Calculated properties

Compound; System; Theory; Remark; Spin density integrated over the atom's Voronoi cell [electrons]
elemental silicon; V_{Si}-S_{Si} associate, charge -1, spin 1/2, about Cs symmetry, nucleus: Si with 4 Si at 2.37 to 2.43 Å, 2.43 Å from the atom with the most spin, mean of 2 alike; PBEsol on HSE06 geometries; "not a gapped ground state in this method; sensitive to the k-mesh"; 0.030